Calculated properties

According to HSE06, Y_Hf in an amorphous-HfO2 stack between TiN(001) electrodes carrying 5.2×10¹⁴ additional O per cm² (interface 1, 2.8 Å from the electrode's outermost plane, site bonded to 1 N and 7 O, 8.6×10¹³ /cm²) (remark: one site in one model; only its sign was checked against measurements) has a shift of the electron barrier (positive if the effective work function rises) of 0.13 eV.